According to transition-state theory on r2SCAN+rVV10 (no better than guessing on published processes), the initial uptake of MoOCl4 after the inhibitor trimethoxy(propyl)silane (100 Pa; a full layer wherever it stays) on TiN(100) (bare) versus OH-terminated a-SiO2 at 4.1 per nm² (precursor at 10 Pa) (remark: this method missed its lab check on sticking probabilities; first steps on ideal surfaces, not a film's selectivity; one patch of a glass that a learned potential made; the slab has a lower form; this approach missed its lab check on selectivity; uptake on TiN(100) may be too high) has a log10 of the uptake rate on TiN(100) over that on SiO2 (250 °C) of 1.2, a log10 of the uptake rate on TiN(100) over that on SiO2 (400 °C) of 1.8 and a log10 of the uptake rate on TiN(100) over that on SiO2 (550 °C) of 2.3.